Calculated properties

At the DFT-r2SCAN level, LiCuZn6 (Pmm2) shows a CIELAB lightness of 83, a colour parameter a* of -5, a b* coordinate in CIELAB colour space of -8 and a C* value in CIELAB color space of 10.
According to DFT-r2SCAN, LaIr2Ga3 (Cmcm) has a hyperbolic window width of 0.00 eV and a mean imaginary dielectric constant ε₂ due to interband transitions at wavelengths of 800 to 2500 nm of 34.
According to DFT-r2SCAN, Rb2HgAcF8 (P-1) has an unsigned on-site spin magnetic moment (Hg, w/ SOC) of 0.32 μ_B and a net spin moment with SOC of 0.97 μB per formula unit.
According to DFT-r2SCAN, the 119Sn Mössbauer spectrum of TmAgSn (P-62m) has an average Mössbauer isomer shift (IS) referenced to CaSnO3 or SnO2 of 1.70 mm/s.